Computed values

compound, symmetry, case, functional, remark, result
substitutional K on the Ta site in amorphous Ta2N, -, "mean across local environments, one per site", PBEsol on r²SCAN geometries, not checked against measurements; a learned potential made the glass, substitutional formation energy referenced to bulk K and bulk Ta 4.08 eV
amorphous SiO2 with 4.1 OH/nm², -, "HfI4 adsorbed on a full inhibitor layer of trimethoxy(propyl)silane (bound by Si(nPr)(OMe)3 + H* → SiC5H13O2* + CH4O; 2.8 per nm²), lateral cell area 1.45 nm², under 10 Pa of gas", transition-state theory on r²SCAN+rVV10, not checked against measurements; one patch of a glass that a learned potential made; the slab has a lower form; with estimated vibrations, "log10 of the equilibrium fractional coverage by the intact molecule at 250 °C, ignoring reactions -10.0"
pseudomorphic Au film on Ag(100), -, -, DFT-PBEsol, the same calculation in r2SCAN+rVV10 missed its lab check on wetting, "formation energy per atom of monolayer 1 relative to the unstrained bulk metal (negative = wetting) -0.09 eV; per-atom energy of added monolayer 2 with the unstrained bulk metal as zero 0.05 eV; per-atom energy of added monolayer 3 with the unstrained bulk metal as zero 0.02 eV; change in surface energy on adding the first monolayer, relative to the bulk metal -0.17 J/m²; Eb per atom at 1 ML vs. free atoms (positive = bound) 3.82 eV; first-monolayer subsurface energy relative to the surface overlayer, per atom (negative if burial is favoured) -0.01 eV"
second transition state in the aqueous cleavage of the Si-O bond of SiF2-O in the ring SiF2O(SiH2O)4 (a cluster model of SiO2) by HF, -, "3 further explicit waters, etchant at 1 mol/L, associative path; at this point: Si-O breaks and H transfer", ωB97M-V/SMD//B3LYP-D4, -, Wiberg bond index (WBI) for the Si-O bond to the departing group 0.22; partial charge on the central Si from IAO population analysis 2.08 e; IAO partial charge of the leaving oxygen atom -0.88 e
a-Ga2O3, -, "Ga atom (with a share of the trapped electrons; neighbours O at 1.87, 2.00, 2.02 and 2.16 Å; nearest metal Ga at 2.40 Å; 3.44 Å from the defect) at interstitial H (charge -1; as a hydroxyl; nearest metals Ga at 2.5 Å, Ga at 2.5 Å, Ga at 2.6 Å, Ga at 2.7 Å and Ga at 2.7 Å)", HSE06 ΔSCF on r²SCAN geometries, "not checked against measurements; a learned potential made the glass; metals trap two of the electrons, and in HSE06 such forms are almost never as stable as charge +1; includes a lasting rearrangement of the glass; without the cell's charged background, about 0.2 eV higher per unit of positive charge", gallium 2p core-level binding energy minus its mean value in the film without defects -0.54 eV
W(110) (clean surface), -, "reaction HfCpCl3 → C5H4Cl3Hf* + H* (by C-H scission; HfCpCl3 = trichloro(cyclopentadienyl)hafnium) at a full inhibitor layer of acetylacetone (enol) (bound by Hacac → C5H7O2* + ½ H2; 2.7 per nm²), simulation cell cross-section 1.48 nm²", optB88-vdW//r²SCAN+rVV10, not checked against measurements, "apparent activation energy relative to the separated reactants 2.49 eV; activation barrier relative to the adsorbed state 3.15 eV; increase in TS energy caused by the inhibitor, relative to the uninhibited surface, each at its best site 4.69 eV; ΔE, separated reactants → adsorbed products 1.68 eV"
gaseous Rh(O)H, -, name: hydridooxorhodium, r²SCAN-D4//ωB97X-D3(BJ), not checked against measurements, vertical ionization potential 9.17 eV; adiabatic ionisation energy 9.03 eV; electron affinity at the fixed neutral geometry 1.64 eV
reaction RuCp2(g) + 25 O3(g) → Ru(s) + 10 CO2(g) + 25 O2(g) + 5 H2O(g), -, -, RPBE//rev-vdW-DF2, "this method missed its lab check, putting depositions too far uphill", "reaction energy (electronic) -88.83 eV; Gibbs reaction energy at 200 °C, all gases at 1 bar each -98.08 eV; Gibbs reaction energy at 300 °C, all gases at 1 bar each -100.12 eV; Gibbs reaction energy at 400 °C, all gases at 1 bar each -102.10 eV"
single Cu adatom at a close-packed step of Rh(100), -, -, RPBE, the same calculation in r2SCAN+rVV10 missed its lab check on metal adatoms, "atomic adsorption energy at the ascending step edge, relative to the free atom (negative if bound) -3.259 eV"
the reaction TiCl4* → TiCl3* + Cl* on Si-terminated TiSi(210) (axes b < c < a), -, -, harmonic transition-state theory on r²SCAN+rVV10//rev-vdW-DF2, the same calculation in rev-vdW-DF2 missed its lab check on barriers, log10 of the forward rate constant in s⁻¹ at 200 °C 9.7; log10 of the forward rate constant in s⁻¹ at 300 °C 10.2; log10 of the forward rate constant in s⁻¹ at 400 °C 10.6; log10 of the reverse reaction rate per site in s⁻¹ at unit coverages and 300 °C 8.2; log₁₀ of the surface reaction probability per collision from the gas phase at 300 °C 0.0
amorphous InGaZnO4 quenched at 270 K/ps, -, "O atom (neighbours Zn at 1.87 Å (which has 4 O), Zn at 1.93 Å (4 O), In at 2.09 Å (6 O); 2.57 Å from the defect) at interstitial H (charge 0; as H on metal; nearest metals Zn at 1.7 Å, Zn at 1.9 Å, In at 2.7 Å, Ga at 2.9 Å and Ga at 3.1 Å)", DFT (r2SCAN), a learned potential made the glass; the structure isn't a minimum in HSE06; this form is never the stable one in HSE06, Ns↑ − Ns↓ in the atom's PAW sphere 0.002 electrons; p-orbital spin population in the atom's PAW sphere 0.099 electrons
bismuth-doped silicon (Fd-3m) with a substitutional dopant concentration of 3.9×10²⁰ cm⁻³ (0.781 at.%), -, "neutral dopants arranged periodically, cell fixed to the undoped r2SCAN cell", DFT (r2SCAN), not checked against measurements, (EF − E_CBM)_SOC − (EF − E_CBM)_noSOC for the rigid-band pristine host with the same number of electrons 0.000 eV
silicon (Si), -, "complex formed by substitutional N and substitutional C, ground-state structure at each charge state q", hybrid DFT (HSE06), -, "relaxation volume in charge state 0 -35.5 Å3; biaxial strain coefficient of the formation energy, (001) plane, tensile strain positive, charge state q = 0 273 meV/%; dE_f/dε for uniaxial stress ∥ [110] (ε > 0 in tension, q = 0, min. over orientations) 30 meV/%; dE_f/dε for uniaxial stress ∥ [110] (ε > 0 in tension, q = 0, max. over orientations) 226 meV/%"
α-calcium fluoride, -, substitutional Sn on the Ca site, r²SCAN with HSE06 band edges, -, "zero-phonon line for electron capture in charge state +2 4.97 eV; Franck-Condon shift dFC for capture of an electron by a center of charge +2 2.20 eV; average phonon energy for electron capture in charge state +2 58 meV; lower bound on the electron–phonon coupling strength (Huang–Rhys S) for electron capture at defect charge +2 37.7; classical NMP barrier (e⁻ capture, initial charge state +2) 0.87 eV; free-to-bound emission linewidth at room temperature (electron capture in charge state +2) 0.94 eV"
TaNiTe2, "Pmna, No. 53", "DFT structure at the r2SCAN level, a axis longest and c shortest", hybrid DFT (HSE06), "without dispersion, so weakly bound layers or chains may lie too far apart", "(ρ₀λ)_a, constant mean free path 97.6 ×10⁻¹⁶ Ω m²; ρ₀λ product along b (constant mean free path approximation) 126 ×10⁻¹⁶ Ω m²; (ρ₀λ)_c, constant mean free path 17.9 ×10⁻¹⁶ Ω m²; resistivity × mean free path (constant MFP, based on direction-averaged conductivity) 40.5 ×10⁻¹⁶ Ω m²"
monoclinic zirconia, -, "O vacancy, O site, CN = 3 (Zr), d_avg = 2.09 Å, M = 1 μB (q = +1), 0 μB (q = 0), metastable at q = 0", DFT (r2SCAN), such values missed their lab check, "lattice relaxation energy in charge state +1, starting from the relaxed structure of charge state 0 0.85 eV; S (q = +1, from the q = 0 geometry) 21; energy of the effective phonon mode at charge +1, 1D configuration coordinate for the +1/0 transition 32 meV; lattice relaxation energy in charge state 0, starting from the relaxed structure of charge state +1 0.76 eV; S (q = 0, from the q = +1 geometry) 19; energy of the effective phonon mode at charge 0, 1D configuration coordinate for the +1/0 transition 30 meV"
germanium (Ge), "Fd-3m, No. 227", "In substituting for Ge at an extrinsic stacking fault (ESF) on (111), charge state 0, carrier included as in heavily doped material, relative to the bulk site", PBEsol on rescaled r²SCAN geometries (VASP), not checked against measurements, "site energy ΔE in a cubic (ABC) stacking environment, 1.2 Å from the central plane of the planar defect -0.025 eV; E_seg (hexagonal stacking, 2.0 Å from the fault midplane) -0.045 eV"
amorphous phase of In-Ga-Zn-O with 2:2:1 cation stoichiometry, -, "Ga atom (bonded to 4 O at 1.80 to 1.93 Å), no defects, quench #4", DFT (r2SCAN), such values missed their lab check; a learned potential made the glass, ⁷¹Ga quadrupole coupling C_Q (eQV_zz/h) 24.2 MHz; quadrupole asymmetry parameter η 0.10
pair of neutral Mg and S atoms in vacuum, -, "lowest electronic state found, relative to the separated-atom limit", scalar-relativistic PBE0, not checked against measurements, E_int at R = 0.9 Å 72.90 eV; E_int at R = 1 Å 49.47 eV; E_int at R = 1.1 Å 34.27 eV; E_int at R = 1.2 Å 23.66 eV; E_int at R = 1.3 Å 15.83 eV; E_int at R = 1.4 Å 9.960 eV
the aqueous equilibrium [Ge(C4H4O6)(OH)2(H2O)] + H2O ⇌ [Ge(C4H4O6)(OH)3(H2O)]⁻ + H⁺, -, "ligand, in any protonation state: L-tartrate", ωB97M-V/C-PCM//B3LYP-D4 with no outer waters and a literature proton hydration energy, the same calculation in ωB97M-V/SMD missed its lab check, "dissociation constant (pKa, 25 °C) -1.8"
wurtzite Al0.67Sc0.33N with 8.33% B on the cation sublattice, -, "(0001) film, biaxial strain ε = 0%, one quasi-random cation arrangement in an Al28Sc16B4N48 cell", r²SCAN+rVV10, the same calculation in HSE06 missed its lab check, theoretical energy gap (counting any defect levels) 2.78 eV
Cl_Ti defect at a depth of 4.5 Å in Si-terminated C49-TiSi2(021), -, "axes a < c < b, Cl relaxes off the site", BEEF-vdW on rescaled rev-vdW-DF2 geometries, the same calculation in rev-vdW-DF2 missed its lab check on pure metals; the real surface would probably be partly covered by its own adatoms; a host atom moved far off its site, "energy to replace one titanium atom with chlorine, referred to gaseous HCl less half a molecule of H2 and to solid titanium 5.76 eV"
CNH(ads) → CN(ads) + H(ads) on the Co(0001) surface, -, -, r²SCAN+rVV10//rev-vdW-DF2, not checked against measurements, energy of reaction with all species adsorbed separately -0.73 eV
polar orthorhombic (Pca21) Hf0.5Zr0.5O2 with La on 6.25% of the cation sites and compensating vacancies on 1.56% of the O sites, -, "Hf15Zr15La2O63 SQS supercell, one configuration, matched to the polar phase's (111) plane at +3% biaxial strain, own lowest-energy orientation", DFT (LDA), not checked against measurements, "energy difference from the polar Pca2_1 film, E − E_film(Pca2_1) 0.0 meV per formula unit"